Hg4Zn2Se3Te3 [P3m1], substitutional Cd on the Zn site (Cd(Zn)) (next to 4 Se), 1 of 6 replaced; optB88-vdW (remark: doubtful: it includes the strain energy of another functional's geometry); substitution energy -0.3 eV